DFT results

formula & space group & theory & remark & result \\
\hline
tetragonal Ta4Nb5Ru & P4/mmm & DFT (r2SCAN) & - & energy of formation -0.09 eV per atom \\
orthorhombic Gd2CrSbO7 & Imma & r2SCAN+U & - & mean spins with what they induce (Cr) 3 μB \\
BiCoRuO6 & P312 & r2SCAN+U & - & unscreened plasma energy of free electrons 1.63 eV; lowest plasmon 10.25 eV; sunlight absorbed by an opaque piece 67 %; daylight through a 10 nm film 59 %; width of hyperbolic range 0.00 eV; mean interband ε2 from 800 to 2500 nm 12 \\
cubic Rh5Cu5B2 & F-43m & DFT (r2SCAN) & - & interband ε2 (0.5 eV) 121; interband ε2 (0.75 eV) 77; interband ε2 (1 eV) 59; interband ε2 (1.25 eV) 50; interband ε2 (1.5 eV) 34; interband ε2 (2 eV) 23 \\
orthorhombic CaLaPtAg & Amm2 & DFT (r2SCAN) & - & interband ε2 (3 eV) 10; interband ε2 (5 eV) 5.4 \\
triclinic KTaH2Cl8 & P-1 & r2SCAN+rVV10 & - & quadrupole coupling size (Ta) 266 MHz; highest NQR line (Ta) 54.1 MHz; field gradient Vzz (H) 2.17 ×10²¹ V/m²; field gradient's asymmetry (H) 0.02; quadrupole coupling size (H) 0.150 MHz; highest NQR line (H) 0.113 MHz \\
monoclinic Co3Mn2Cr3O16 & Cm & r2SCAN+U & - & electrons per atom (filled shells, O 2p) 4.8; band centre from the valence band top (filled shells, O 2p) -3.65 eV \\
rhombohedral K2PbMnBr6 & R-3 & r2SCAN+U+rVV10 & - & energy above hull 45 meV/atom; density 4.12 g/cm³; formation energy with spin-orbit coupling -1.432 eV/atom \\
monoclinic Zr3C2O & C2/m & DFT (r2SCAN) & - & mean Bader charge (Zr) 1.95 e; mean Bader charge (C) -2.17 e; mean Bader charge (O) -1.50 e \\
orthorhombic Mg2Zn3Ga3 & Pmmm & DFT (r2SCAN) & - & absorption of a small sphere in water (400 to 700 nm) 4.4 μm²/μm³; absorption of a small sphere in water (700 to 1350 nm) 1.7 μm²/μm³ \\
trigonal CsTlRuBr6 & P312 & r2SCAN+rVV10 & - & electron density of states mass 4.4 m_e; effective density of conduction states at 300 K 2.3e+20 per cm³; distance to the next conduction band 1.28 eV; hole mass 7.8 m_e; hole density of states mass 15 m_e; effective density of valence states at 300 K 1.5e+21 per cm³ \\
MgMn4S8 & R-3m & DFT (r2SCAN) & - & net moment 0.31 μB per atom \\
tetragonal MnPdPtGa & I-4m2 & DFT (r2SCAN) & elastically unstable & density 12 g/cm³ \\
orthorhombic TaNiSi & Pnma & DFT (r2SCAN) & - & theoretical band gap 0.00 eV \\
Rb2AuAs & Cmcm & r2SCAN+rVV10 & - & energy of formation -0.58 eV per atom \\
cubic NaBa4U3O12 & Im-3m & r2SCAN+U & - & electrons per atom (filled shells, O 2p) 4.8; band centre from the valence band top (filled shells, O 2p) -3.22 eV \\